Ti2CoRhBi2 (#6); r2SCAN with spin–orbit coupling; r²SCAN energy gap with spin-orbit interaction: 0.71 eV
NaSrMg2F7 (#74); r2SCAN with spin–orbit coupling; r²SCAN energy gap with spin-orbit interaction: 7.41 eV
Ti2N2BrCl (#25); r2SCAN with spin–orbit coupling; r²SCAN energy gap with spin-orbit interaction: 0.89 eV
CaAsO2I (#11); r2SCAN with spin–orbit coupling; r²SCAN energy gap with spin-orbit interaction: 2.93 eV
KCdCl3 (#62); r2SCAN with spin–orbit coupling; r²SCAN energy gap with spin-orbit interaction: 4.32 eV
C6H12N2O7Te (P-1); r2SCAN with spin–orbit coupling; r²SCAN energy gap with spin-orbit interaction: 3.43 eV
LiLaW2O8 (#2); r2SCAN with spin–orbit coupling; r²SCAN energy gap with spin-orbit interaction: 3.95 eV
Pb2InTaO6 (#12); r2SCAN with spin–orbit coupling; r²SCAN energy gap with spin-orbit interaction: 2.43 eV